BaV4O9 [P2/c] by r²SCAN+U → largest atomic moment 0.78 μB, magnetisation 0.00 T, lead of parallel spins over the best other order -3 meV per magnetic atom
NF3 [I-43d] by r²SCAN+rVV10 → magnetic moment 0.00 μB/atom